First-principles data

Crystal & System & Functional & Remark & ¹⁷O a$_{iso}$ [MHz] & Oxygen-17 principal hyperfine parameter A of smallest magnitude [MHz] & Intermediate-magnitude principal component of the oxygen-17 hyperfine interaction [MHz] & Principal value of A(¹⁷O) with the largest magnitude [MHz] \\
\hline
amorphous Ga-Zn-O with Ga:Zn = 1:2 & O atom (neighbours Zn at 1.90 Å (which has 3 O), Zn at 1.97 Å (4 O), Zn at 2.01 Å (4 O), Zn at 2.04 Å (3 O); 2.48 Å from the defect) at an O vacancy (charge +1; the missing O was bonded to 4 Zn; nearest metals Zn at 1.7 Å, Zn at 1.7 Å, Zn at 2.2 Å, Zn at 3.2 Å and Zn at 3.3 Å) & HSE06 on r2SCAN geometries & not checked against measurements; a learned potential made the glass; the structure isn't a minimum in HSE06; this form is never the stable one in HSE06 & -38.0 & -28.1 & -28.5 & -57.4 \\
amorphous In-Ga-Zn oxide (In:Ga:Zn = 2:3:1) & O atom (neighbours Zn at 2.00 Å (which has 4 O), In at 2.19 Å (6 O), In at 2.23 Å (4 O), In at 2.25 Å (6 O); 3.45 Å from the defect) at an O vacancy (charge +1; the missing O was bonded to 1 In, 1 Ga and 1 Zn; nearest metals In at 1.9 Å, Zn at 2.3 Å, Ga at 2.6 Å, In at 3.0 Å and In at 3.2 Å) & LAK on r2SCAN geometries & not checked against measurements; a learned potential made the glass; this form is never the stable one in HSE06 & -54.6 & -46.8 & -46.9 & -70.3 \\
a-InGaZnO$_4$ model prepared by cooling at 270 K/ps & O atom (neighbours In at 2.09 Å (which has 3 O), In at 2.09 Å (6 O), In at 2.12 Å (6 O); 2.88 Å from the defect) at an O vacancy holding one H (charge 0; as H on metal; the missing O was bonded to 1 In, 1 Ga and 2 Zn; nearest metals Ga at 1.9 Å, Zn at 2.4 Å, Zn at 2.5 Å, In at 2.9 Å and Ga at 3.4 Å) & HSE06 on r2SCAN geometries & not checked against measurements; a learned potential made the glass; this form is never the stable one in HSE06 & -51.3 & -40.0 & -40.5 & -73.3 \\
amorphous In-Ga oxide (In:Ga = 1:1) & O atom (neighbours Ga at 1.88 Å (which has 4 O), In at 2.12 Å (6 O), In at 2.25 Å (6 O); 1.91 Å from the defect) at an O vacancy (charge +1; the missing O was bonded to 1 In and 2 Ga; nearest metals Ga at 1.7 Å, Ga at 2.0 Å, In at 2.3 Å, In at 3.5 Å and In at 3.5 Å) & DFT-r2SCAN & not checked against measurements; a learned potential made the glass; this form is never the stable one in HSE06 & -64.9 & -49.7 & -50.1 & -94.9 \\
amorphous In-Ga-Zn oxide (In:Ga:Zn = 1:3:2) & O atom (neighbours Ga at 1.83 Å (which has 3 O), Zn at 1.95 Å (4 O), In at 2.16 Å (5 O); 3.12 Å from the defect) at an O vacancy (charge +1; the missing O was bonded to 2 Ga and 1 Zn; nearest metals Ga at 1.9 Å, Zn at 2.0 Å, Ga at 2.2 Å, Ga at 3.7 Å and Zn at 3.9 Å) & DFT-r2SCAN & not checked against measurements; a learned potential made the glass; this form is never the stable one in HSE06 & -32.0 & -19.9 & -20.2 & -55.8 \\
amorphous Ga-Zn-O with Ga:Zn = 1:5 & O atom (neighbours Zn at 1.87 Å (which has 4 O), Zn at 1.93 Å (4 O), Zn at 1.97 Å (4 O); 3.6 Å from the defect) at interstitial H (charge 0; as H on metal; nearest metals Zn at 1.7 Å, Zn at 1.7 Å, Ga at 2.9 Å, Zn at 3.0 Å and Zn at 3.1 Å) & LAK on r2SCAN geometries & a learned potential made the glass; the structure isn't a minimum in HSE06; this form is never the stable one in HSE06 & -19.1 & -4.0 & -4.3 & -48.9 \\
amorphous phase of In-Ga-Zn-O with 1:1:4 cation stoichiometry & O atom (neighbours Ga at 1.89 Å (which has 5 O), Zn at 2.04 Å (4 O), Ga at 2.08 Å (5 O), In at 2.25 Å (5 O); H at 2.21 Å; 2.21 Å from the defect) at interstitial H (charge 0; as H on metal; nearest metals Zn at 1.8 Å, Zn at 2.1 Å, Ga at 2.4 Å, Zn at 2.4 Å and Zn at 2.9 Å) & DFT-r2SCAN & a learned potential made the glass; this form is never the stable one in HSE06 & -30.2 & -11.9 & -12.0 & -66.8 \\
amorphous In-Ga-Zn oxide (In:Ga:Zn = 1:2:1) & O atom (neighbours Ga at 1.85 Å (which has 4 O), Zn at 1.94 Å (4 O), In at 2.21 Å (6 O); H at 2.11 Å; 2.11 Å from the defect) at interstitial H (charge 0; as H on metal; nearest metals Zn at 1.8 Å, Ga at 2.2 Å, In at 3.2 Å, In at 3.3 Å and Ga at 3.3 Å) & HSE06 on r2SCAN geometries & a learned potential made the glass; the structure isn't a minimum in HSE06; this form is never the stable one in HSE06 & -74.0 & -40.0 & -40.0 & -142 \\
amorphous In-Ga-O with In:Ga = 3:1 & O atom (neighbours In at 2.08 Å (which has 4 O), In at 2.09 Å (4 O), In at 2.18 Å (6 O); 2.89 Å from the defect) at an O vacancy holding one H (charge 0; as H on metal; the missing O was bonded to 2 In and 1 Ga; nearest metals In at 2.0 Å, In at 2.1 Å, In at 3.4 Å, In at 3.5 Å and In at 3.7 Å) & DFT-r2SCAN & not checked against measurements; a learned potential made the glass; this form is never the stable one in HSE06 & -98.0 & -72.0 & -73.0 & -148 \\
amorphous phase of In-Ga-Zn-O with 1:1:2 cation stoichiometry & O atom (neighbours Zn at 1.85 Å (which has 3 O), Ga at 1.88 Å (4 O), In at 2.27 Å (6 O); 3.18 Å from the defect) at an O vacancy (charge +1; the missing O was bonded to 1 In, 1 Ga and 2 Zn; nearest metals In at 1.6 Å, Zn at 2.3 Å, Zn at 2.5 Å, Ga at 2.7 Å and Zn at 3.5 Å) & DFT-r2SCAN & not checked against measurements; a learned potential made the glass; this form is never the stable one in HSE06 & -16.5 & -2.2 & -2.5 & -44.8 \\
amorphous Ga-Zn-O with Ga:Zn = 5:1 & O atom (neighbours Ga at 1.84 Å (which has 4 O), Ga at 1.89 Å (3 O), Ga at 1.94 Å (5 O); 2.78 Å from the defect) at an O vacancy (charge +1; the missing O was bonded to 3 Ga; nearest metals Ga at 1.6 Å, Ga at 2.3 Å, Ga at 2.5 Å, Ga at 2.9 Å and Ga at 3.3 Å) & LAK on r2SCAN geometries & not checked against measurements; a learned potential made the glass; it may ionize in a larger cell; this form is never the stable one in HSE06 & -71.0 & -64.9 & -65.0 & -83.1 \\
amorphous In-Zn-O with In:Zn = 1:2 & O atom (neighbours Zn at 1.95 Å (which has 4 O), Zn at 2.00 Å (4 O), In at 2.20 Å (4 O), In at 2.23 Å (6 O); 3.61 Å from the defect) at an O vacancy (charge +1; the missing O was bonded to 2 In and 2 Zn; nearest metals In at 1.8 Å, Zn at 2.0 Å, In at 2.6 Å, Zn at 3.0 Å and Zn at 3.0 Å) & HSE06 on r2SCAN geometries & not checked against measurements; a learned potential made the glass; this form is never the stable one in HSE06 & -37.7 & -24.0 & -24.2 & -64.8 \\
amorphous In-Zn oxide (In:Zn = 2:1) & O atom (neighbours Zn at 1.86 Å (which has 4 O), In at 2.04 Å (5 O), In at 2.13 Å (6 O); 2.33 Å from the defect) at an O vacancy holding two H (charge +1; as two H on metals; the missing O was bonded to 3 In and 1 Zn; nearest metals In at 2.2 Å, In at 2.2 Å, In at 2.5 Å, Zn at 2.6 Å and In at 3.3 Å) & HSE06 on r2SCAN geometries & a learned potential made the glass; the structure isn't a minimum in HSE06; this form is never the stable one in HSE06 & -34.1 & -12.5 & -13.2 & -76.7 \\
amorphous In-Ga-Zn oxide (In:Ga:Zn = 4:1:1) & O atom (neighbours Ga at 1.84 Å (which has 3 O), Zn at 2.00 Å (4 O), Zn at 2.03 Å (4 O), Zn at 2.20 Å (4 O); 2.6 Å from the defect) at an O vacancy (charge +1; the missing O was bonded to 1 In, 1 Ga and 2 Zn; nearest metals Ga at 1.7 Å, Zn at 2.3 Å, In at 2.4 Å, Zn at 2.5 Å and Zn at 3.3 Å) & LAK on r2SCAN geometries & not checked against measurements; a learned potential made the glass; it may ionize in a larger cell; this form is never the stable one in HSE06 & -50.5 & -41.1 & -41.3 & -69.1 \\
amorphous In-Ga-Zn oxide (In:Ga:Zn = 2:1:3) & O atom (neighbours Ga at 1.97 Å (which has 4 O), Zn at 1.98 Å (3 O), Zn at 1.98 Å (4 O), Zn at 2.06 Å (4 O); 2.48 Å from the defect) at an O vacancy (charge +1; the missing O was bonded to 2 In, 1 Ga and 1 Zn; nearest metals In at 1.9 Å, Zn at 2.2 Å, Ga at 2.3 Å, In at 2.8 Å and Zn at 3.7 Å) & LAK on r2SCAN geometries & not checked against measurements; a learned potential made the glass; this form is never the stable one in HSE06 & -43.9 & -35.1 & -35.2 & -61.4 \\
amorphous In-Ga-Zn oxide (In:Ga:Zn = 3:1:2) & O atom (neighbours Zn at 2.12 Å (which has 5 O), In at 2.14 Å (6 O), In at 2.23 Å (4 O), In at 2.25 Å (6 O); 3.32 Å from the defect) at an O vacancy (charge +1; the missing O was bonded to 2 In, 1 Ga and 1 Zn; nearest metals In at 1.7 Å, In at 1.9 Å, Ga at 2.2 Å, Zn at 3.0 Å and Ga at 3.4 Å) & LAK on r2SCAN geometries & not checked against measurements; a learned potential made the glass; it may ionize in a larger cell; this form is never the stable one in HSE06 & -41.9 & -33.1 & -33.6 & -58.9 \\
amorphous Ga-Zn-O with Ga:Zn = 1:1 & O atom (neighbours Ga at 1.81 Å (which has 3 O), Zn at 1.88 Å (4 O), Zn at 1.93 Å (5 O); 2.7 Å from the defect) at an O vacancy holding one H (charge 0; as H on metal; the missing O was bonded to 2 Ga and 1 Zn; nearest metals Zn at 1.8 Å, Ga at 1.9 Å, Zn at 2.5 Å, Ga at 2.8 Å and Ga at 3.3 Å) & DFT-r2SCAN & not checked against measurements; a learned potential made the glass; this form is never the stable one in HSE06 & -48.2 & -37.2 & -37.4 & -70.0 \\
amorphous phase of In-Ga-Zn-O with 3:1:1 cation stoichiometry & O atom (neighbours Ga at 2.10 Å (which has 5 O), In at 2.16 Å (6 O), In at 2.17 Å (6 O), In at 2.28 Å (4 O); 3.08 Å from the defect) at an O vacancy (charge +1; the missing O was bonded to 4 In; nearest metals In at 2.1 Å, In at 2.2 Å, In at 2.6 Å, In at 2.6 Å and In at 3.7 Å) & LAK on r2SCAN geometries & not checked against measurements; a learned potential made the glass; it may ionize in a larger cell; this form is never the stable one in HSE06 & -61.3 & -53.1 & -53.3 & -77.4 \\
amorphous phase of In-Ga-Zn-O with 5:1:6 cation stoichiometry & O atom (neighbours Zn at 1.95 Å (which has 4 O), Zn at 1.98 Å (4 O), Zn at 2.04 Å (5 O), In at 2.21 Å (4 O); 3.39 Å from the defect) at an O vacancy (charge +1; the missing O was bonded to 1 In, 1 Ga and 2 Zn; nearest metals Ga at 1.9 Å, In at 2.0 Å, Zn at 2.0 Å, Zn at 2.8 Å and Zn at 2.9 Å) & HSE06 on r2SCAN geometries & not checked against measurements; a learned potential made the glass; it may ionize in a larger cell; this form is never the stable one in HSE06 & -42.6 & -33.6 & -34.0 & -60.3 \\
amorphous phase of In-Ga-Zn-O with 2:1:2 cation stoichiometry & O atom (neighbours Ga at 2.00 Å (which has 5 O), In at 2.15 Å (4 O), In at 2.28 Å (6 O), In at 2.41 Å (6 O); 3.18 Å from the defect) at an O vacancy (charge +1; the missing O was bonded to 2 In and 1 Ga; nearest metals In at 1.7 Å, In at 2.1 Å, Ga at 2.1 Å, Ga at 3.2 Å and Zn at 3.4 Å) & HSE06 on r2SCAN geometries & not checked against measurements; a learned potential made the glass; it may ionize in a larger cell; this form is never the stable one in HSE06 & -55.0 & -42.8 & -43.0 & -79.3 \\
amorphous phase of In-Ga-Zn-O with 4:2:3 cation stoichiometry & O atom (neighbours Zn at 1.89 Å (which has 4 O), Zn at 2.00 Å (4 O), In at 2.11 Å (4 O), In at 2.35 Å (6 O); 3.77 Å from the defect) at an O vacancy holding one H (charge 0; as H on metal; the missing O was bonded to 2 In and 1 Zn; nearest metals In at 1.8 Å, Zn at 2.0 Å, In at 2.2 Å, In at 3.5 Å and Ga at 3.5 Å) & LAK on r2SCAN geometries & not checked against measurements; a learned potential made the glass; it may ionize in a larger cell; this form is never the stable one in HSE06 & -63.8 & -52.4 & -52.6 & -86.5 \\
amorphous In-Ga-O with In:Ga = 2:1 & O atom (neighbours In at 2.10 Å (which has 5 O), In at 2.12 Å (3 O), In at 2.21 Å (5 O), In at 2.37 Å (5 O); 4.89 Å from the defect) at an O vacancy holding one H (charge 0; as H on metal; the missing O was bonded to 2 In and 1 Ga; nearest metals Ga at 1.9 Å, In at 2.2 Å, In at 2.3 Å, In at 3.4 Å and In at 3.5 Å) & DFT-r2SCAN & not checked against measurements; a learned potential made the glass; this form is never the stable one in HSE06 & -68.0 & -54.0 & -54.0 & -97.0 \\
amorphous In-Ga-O with In:Ga = 1:5 & O atom (neighbours Ga at 1.83 Å (which has 4 O), Ga at 1.90 Å (4 O), In at 2.16 Å (5 O); 2.46 Å from the defect) at an O vacancy (charge +1; the missing O was bonded to 1 In and 2 Ga; nearest metals Ga at 2.1 Å, In at 2.1 Å, Ga at 2.6 Å, Ga at 2.9 Å and Ga at 3.4 Å) & LAK on r2SCAN geometries & not checked against measurements; a learned potential made the glass; it may ionize in a larger cell; this form is never the stable one in HSE06 & -147 & -138 & -139 & -163 \\
amorphous phase of In-Ga-Zn-O with 3:2:1 cation stoichiometry & O atom (neighbours Zn at 2.02 Å (which has 4 O), In at 2.20 Å (5 O), In at 2.26 Å (4 O), In at 2.28 Å (6 O); 2.2 Å from the defect) at an O vacancy (charge +1; the missing O was bonded to 3 In and 1 Ga; nearest metals In at 1.6 Å, Ga at 2.0 Å, In at 2.5 Å, In at 2.7 Å and Zn at 3.3 Å) & DFT-r2SCAN & not checked against measurements; a learned potential made the glass; it may ionize in a larger cell; this form is never the stable one in HSE06 & -87.0 & -84.0 & -85.0 & -93.0 \\